Formula	Symmetry	System	Functional	Remark	Result	observed
C6H18N8O6S2	P-1, No. 2	ε_biax = -3.6% in the (001) plane	r2SCAN+D3(BJ)	-	computed smallest direct gap 3.241 eV	-
lithium indium carbide LiInC	P63/mmc, No. 194	-	HSE06@PBE	-	computed band gap 0.90 eV	-
Ag9Al5Ga	R3	-	r2SCAN+rVV10	doubtful	density of states within about 0.4 eV of the Fermi level 0.251 states/eV per atom	-
vanadium molybdenum antimonide V3Mo3Sb2	R32, No. 155	-	SevenNet-l3i5 (machine-learned potential)	-	shear modulus (Hill average) 48.71 GPa; Young's modulus (Hill average) 134.6 GPa; elastic constant C11 250.3 GPa; elastic constant C12 159.4 GPa; elastic constant C13 156.8 GPa; elastic constant C33 255.0 GPa	-
MgCe2FeO6	C2/m	at 6 GPa	GGA-PBEsol	-	lattice constant b 5.374 Å; lattice constant c 5.431 Å; density 6.774 g/cm³; mean distance to the nearest neighbour 2.019 Å; mean distance from the Ce site to its 5 nearest neighbours 2.284 Å	-
hafnium niobium boride Hf2Nb2B3	C2/m, No. 12	-	PET-OMAD-S (machine-learned potential)	-	volume 14.6 Å³/atom	-
BeZnSnGeP4	Aem2, No. 39	-	GGA-PBEsol	doubtful: it relaxed to a cell whose proportions differ from the given one's by over 8%	hole mass (harmonic mean over directions) 0.213 m_e; energy relative to the I-4 order 28.12 meV/atom	-
ScBr3 (scandium bromide)	P63/m, No. 176	-	Hartree-Fock	-	computed band gap 11.06 eV	ScBr3 (R-3): optical gap 3.5 eV (p to d band edge, approximate, optical absorption)
ordered Ga0.75Al0.25Se0.625S0.375	P3m1, No. 156	at 3 GPa	rev-vdW-DF2	-	volume 22.0 Å³/atom	-
COSe	R3m	-	r2SCAN+D3(BJ)	-	volume 23.0 Å³/atom	-
GeSb4S7	P-3m1	+1.5% biaxial strain in the (0001) plane	HSE06 hybrid DFT	doubtful	hole mass (harmonic mean over directions) 0.403 m_e	-
TaCo3	Pmmn	-	EAM (force field)	-	shear modulus (Hill average) 79.38 GPa; Young's modulus (Hill average) 213.2 GPa; Poisson's ratio (Hill average) 0.343; longitudinal speed of sound in a polycrystal 5.241 km/s; transverse speed of sound in a polycrystal 2.562 km/s; elastic Debye temperature 371.4 K	-